Computed values

Task: estimate the r²SCAN ΔSCF on r²SCAN+rVV10 geometries result for a Xe atom (bonded to 2 F) of intact adsorbed XeF2 on fluorinated (1̄11) face of monoclinic-phase HfO₂ carrying 18.3 fluorine atoms per square nanometer (adsorbate coverage of 0.76 per nm²) (remark: not checked against measurements; the surface is metastable, as it has a lower form; a bond of the surface opens).
Answer: initial-state Xe 3d5/2 chemical shift referenced to Xe bonded to 2 F atoms in the free XeF₂ molecule 1.66 eV